Simulation summary

GGA-PBEsol run on PAs3Te6 (P21/m, #11) finished: theoretical band gap Eg = 0.00 eV
HSE06 run on BaNi2Si (Pmmn) finished: theoretical band gap Eg = 0.00 eV
DD-r2SCANH run on C5H13Cl3N2Mn (P21) finished: theoretical band gap Eg = 7.94 eV
HSE06+D3(BJ) run on C11H17NO3 (P1, #1), uniaxial [001] strain of +1.5%, laterally clamped finished: theoretical band gap Eg = 5.68 eV
PBEsol+U run on Cu2ZnSiSe2Te2 (C2) finished: theoretical band gap Eg = 0.74 eV
M06-HF run on MgHg2S3 (Cm) finished: theoretical band gap Eg = 5.96 eV
GGA-PBEsol run on Lu6MnAs2 (P-62m) finished: theoretical band gap Eg = 0.00 eV
HSE06 run on Zn4SiGe3O12 (Cm, #8) finished: theoretical band gap Eg = 4.73 eV